DFT results

According to r2SCAN+SOC, electrons in the conduction band of BaCr2O8Zn (#148) (remark: The electrons are so heavy that they may hop rather than move in bands, which the calculation assumes) has a thermoelectric power (TEP) at 300 K with doping of 1e+18 per cubic centimetre of -761 μV/K, a thermoelectric power (TEP) at 300 K with doping of 1e+19 per cubic centimetre of -563 μV/K, a thermoelectric power (TEP) at 300 K with doping of 1e+20 per cubic centimetre of -364 μV/K and a thermoelectric power (TEP) at 300 K with doping of 1e+21 per cubic centimetre of -167 μV/K. At the HSE06+SOC level, electrons in the conduction band of NbPd2Sn2Y (#31) shows a thermoelectric power (TEP) at 300 K with doping of 1e+18 per cubic centimetre of -508 μV/K, a thermoelectric power (TEP) at 300 K with doping of 1e+19 per cubic centimetre of -315 μV/K, a thermoelectric power (TEP) at 300 K with doping of 1e+20 per cubic centimetre of -148 μV/K and a thermoelectric power (TEP) at 300 K with doping of 1e+21 per cubic centimetre of -42 μV/K. According to r2SCAN+SOC, electrons in the conduction band of AgCdCuSe4Sn (#82) (remark: The undoped crystal's own electrons and holes change the coefficient by 10 μV/K or more up to 10¹⁸ per cm³ at 300 K, up to 10¹⁹ at 600 K and up to 10¹⁹ at 900 K, and the second set's often at heavier doping and lower temperature too. Those values hang on the gap, and on giving electrons and holes the same relaxation time. r2SCAN usually makes a gap too narrow. HSE06 gives these bands a gap of 0.56 eV) has a thermoelectric power (TEP) at 300 K with doping of 1e+18 per cubic centimetre of -85 μV/K and a thermoelectric power (TEP) at 300 K with doping of 1e+19 per cubic centimetre of -51 μV/K. At the HSE06+SOC level, holes in KSc2F7 (Cmmm) (remark: The holes are so heavy that they may hop rather than move in bands, which the calculation assumes) shows a thermoelectric power (TEP) at 300 K with doping of 1e+18 per cubic centimetre of 804 μV/K, a thermoelectric power (TEP) at 300 K with doping of 1e+19 per cubic centimetre of 606 μV/K, a thermoelectric power (TEP) at 300 K with doping of 1e+20 per cubic centimetre of 408 μV/K and a thermoelectric power (TEP) at 300 K with doping of 1e+21 per cubic centimetre of 219 μV/K. At the HSE06+SOC level, electrons in the conduction band of thorium nitride iodide (#129) shows a thermoelectric power (TEP) at 300 K with doping of 1e+18 per cubic centimetre of -475 μV/K, a thermoelectric power (TEP) at 300 K with doping of 1e+19 per cubic centimetre of -280 μV/K, a thermoelectric power (TEP) at 300 K with doping of 1e+20 per cubic centimetre of -110 μV/K and a thermoelectric power (TEP) at 300 K with doping of 1e+21 per cubic centimetre of -58 μV/K. According to r2SCAN+SOC, electrons in the conduction band of Ba2Bi2Ca (#36) (remark: The undoped crystal's own electrons and holes change the coefficient by 10 μV/K or more up to 10¹⁸ per cm³ at 900 K, and the second set's often at heavier doping and lower temperature too. Those values hang on the gap, and on giving electrons and holes the same relaxation time. r2SCAN usually makes a gap too narrow. HSE06 gives these bands a gap of 0.95 eV) has a thermoelectric power (TEP) at 300 K with doping of 1e+18 per cubic centimetre of -386 μV/K, a thermoelectric power (TEP) at 300 K with doping of 1e+19 per cubic centimetre of -197 μV/K, a thermoelectric power (TEP) at 300 K with doping of 1e+20 per cubic centimetre of -63 μV/K and a thermoelectric power (TEP) at 300 K with doping of 1e+21 per cubic centimetre of -39 μV/K. At the HSE06+SOC level, electrons in the conduction band of F2OPb2 (#137) shows a thermoelectric power (TEP) at 300 K with doping of 1e+18 per cubic centimetre of -421 μV/K, a thermoelectric power (TEP) at 300 K with doping of 1e+19 per cubic centimetre of -230 μV/K and a thermoelectric power (TEP) at 300 K with doping of 1e+20 per cubic centimetre of -81 μV/K. At the r2SCAN+SOC level, hole-type charge carriers in magnesium chromate (#12) (remark: The holes are so heavy that they may hop rather than move in bands, which the calculation assumes) shows a thermoelectric power (TEP) at 300 K with doping of 1e+18 per cubic centimetre of 763 μV/K, a thermoelectric power (TEP) at 300 K with doping of 1e+19 per cubic centimetre of 564 μV/K, a thermoelectric power (TEP) at 300 K with doping of 1e+20 per cubic centimetre of 366 μV/K and a thermoelectric power (TEP) at 300 K with doping of 1e+21 per cubic centimetre of 165 μV/K.